Calculated properties

Compound, Symmetry, Functional, Remark, Result
Mn2O10P2Sr, Fddd, r²SCAN, -, max. atomic spin moment ms 3.370 μB
O5SnW, I4mm, r²SCAN, doubtful, hole eff. mass (directional harmonic avg.) 1.514 m0